r2SCAN predicts that silver antimony telluride (AgSbTe₂) [No. 65] has an energy of formation of 0.00 eV/atom. Experimentally, AgSbTe2 (Fm-3m) has a formation enthalpy of -44.5 kJ/mol (298 K, EMF). PBEsol predicts that BaLi₂HfSe₄ [No. 121] has an energy of formation of -1.43 eV/atom. PBEsol predicts that Ba2Au2STeF2 [P4mm] has an energy of formation of -1.88 eV/atom. r2SCAN predicts that AuSnCo6In4 [P3m1] has an energy of formation of 0.20 eV/atom. r2SCAN gives Ru5Co3 [Im-3m] an energy of formation of 0.29 eV/atom. PBEsol gives Li2PbO3 [Cmc21] an energy of formation of -1.46 eV/atom. r2SCAN predicts that In4BAs3Sb2 [Cm] has an energy of formation of -0.14 eV/atom. PET-MAD-S 1.6 (machine-learned potential) predicts that Mg₄Pd₃Cd [No. 166] has an energy of formation of -0.58 eV/atom.